Calculations on the (001) face of CuPd₂ (space group #139) (11.0 Å thick film) with MEAM (force field) yield a surface energy σ of 1.88 J m-2.
With rVV10, we obtain for an isolated sheet of H₂S₂Sr (space group #164) (layer count 4) an average electron effective mass of 0.64 m0.
Calculations on neutral antisite Cd on the Zn sublattice (site 1 of 4) in Cd₃O₇Zn₄ (space group #8) (cell size N_atoms = 28) with HSE06 yield an average nearest-neighbor outward relaxation at the defect site of 0.171 Å and a maximum atomic displacement in the host lattice of 0.218 Å.
Calculations on the (010) face of K₂PdS₂ (space group #36) (11.5 Å thick film) with LDA yield an electron affinity of 3.13 eV.